Calculated properties

rhombohedral InBNAs [R3m, rhombohedral] by PET-OMat-S (machine-learned potential) -> E_f -0.10 eV/atom
tetragonal Ge5S4Se [I4/mmm, tetragonal] by DFT-PBEsol -> E_f -0.27 eV/atom
TiCu2Zn [F-43m] by WC -> E_f -0.14 eV/atom
FeB4 [Immm] by AM05 -> E_f -0.21 eV/atom
trigonal Mo6BGe2 [P-31m, trigonal] by DFT-PBEsol -> E_f 0.19 eV/atom
L12-ordered CuAu3 by MACE-MPA-0 (machine-learned potential) -> E_f -0.01 eV/atom [measured: CuAu3 (phase not stated): formation enthalpy -0.0417 eV/atom (298 K)]
HfIr3 [Pm-3m] by optB88-vdW -> E_f -0.84 eV/atom
cubic Mg-Ti-Ir-Rh compound MgTiIrRh [F-43m, cubic] by DFT (LDA) -> E_f -0.78 eV/atom
orthorhombic V-Rh-Cu compound VRh2Cu [Ama2, orthorhombic] by PET-OMat-S (machine-learned potential) -> E_f -0.24 eV/atom
tetragonal Ru-Pt-Ga compound RuPtGa2 [P4/mmm, tetragonal] by DFT-HSE06 (remark: doubtful: it includes the strain energy of another functional's geometry) -> E_f -0.68 eV/atom
LiMg [P-6m2] by vdW-DF -> E_f -0.04 eV/atom
VPt2S3Se3 [P3m1] by DFT-HSE06 (remark: doubtful: it includes the strain energy of another functional's geometry) -> E_f -0.55 eV/atom